Within r2SCAN, Eu2H2O in P-3m1 is found to have a calculated band gap of 0.0 eV.
wurtzite ZnO in P63mc was studied in DD-RSH-CAM with spin-orbit coupling, where its calculated band gap equals 3.9 eV. When ZnO (P63mc) is measured, the band gap is 3.35 eV (300 K).